1. Li2HgZrF8 (I-4): at 532 nm, r2SCAN carried to HSE06's gap by Miller's rule maximum second-order NLO coefficient d with the second harmonic co-polarized with the 532 nm pump 0.88 pm/V, d_powder(532 nm) 0.65 pm/V, d_eff²/n³ for phase-matched SHG at 532 nm 0.00 pm²/V², effective nonlinear optical coefficient at 532 nm maximized over phase-matching directions 0.00 pm/V
2. MgRh2Cd (Fm-3m): PBEsol net spin moment 0.00 μ_B/atom
3. cubic perovskite CsCdF₃ (Pm3̄m): r2SCAN high-frequency dielectric constant ε∞ 2.51, lowest optical phonon frequency ω_opt(Γ) 84 cm^-1, highest zone-centre phonon wavenumber with the longitudinal-optical (LO) correction 428 cm^-1
4. YBi2O3Cl3 (P21/m): HSE06 computed direct band gap 4.46 eV